First-principles data

| formula | space group | system | functional | result |
|---|---|---|---|---|
| ordered NiAs0.5Sb0.5 | P-6m2, No. 187 | - | PBEsol | density of states within about 0.2 eV of the Fermi level 0.570 states/eV per atom; mean Fermi velocity 5.575 10⁵ m/s |
| antifluorite sodium monoxide | - | - | HSE06@PBE | calculated band gap 3.36 eV |
| MoSTe | P-3m1, No. 164 | +3% biaxial strain in the (0001) plane | PBE+D3(BJ) | strain normal to the (0001) plane -1.432 % |
| CrTa | Cmmm, No. 65 | - | MACE-MPA-0 (machine-learned potential) | volume 15.0 Å³ per atom |
| ordered Cd0.5Hg0.5Se | P-4m2, No. 115 | - | Stillinger-Weber (force field) | elastic Debye temperature 205.3 K |
| FePt3B4 | Pm | - | PET-OMat-S (machine-learned potential) | lowest optical phonon at the zone centre (negative if imaginary) 73.56 cm⁻¹ |
| ordered Cd0.5Hg0.5Te | P3m1, No. 156 | +1% biaxial strain in the (0001) plane | PBEsol | energy relative to the unstrained cell 1.421 meV/atom; mean in-plane stress, positive in tension 0.721 GPa |
| Ti3B2Si | P63/mmc, No. 194 | -1.6% biaxial strain in the (0001) plane | r2SCAN | calculated band gap 0.00 eV |